First-principles data

The (001) surface of KLi2(OH)3 (P21/m) (ending in H over O, from the bulk band edges) was studied in r2SCAN+rVV10, where its VBM depth below vacuum equals 5.12 eV.
The S_C–O_i pair in 4H-CSi was studied in HSE06, where its μ_spin(q = 0) equals 0 Bohr magnetons.
The Vac_Zn defect in Mg5O6Zn (C2/m) (in the growth regime where the defect forms most readily) was studied in r2SCAN with HSE06 band edges (remark: further charges may be stable), where its formation energy at the VBM for charge state +2 equals 4.68 eV, its formation energy at the VBM for charge state -1 equals 4.64 eV and its formation energy at the VBM for charge state -2 equals 6.12 eV.
Within r2SCAN, a neutral Sr vacancy in Ba7SrTi8O24 (I4mm) (Sr-rich) is found to have a ΔEf of 9.52 eV.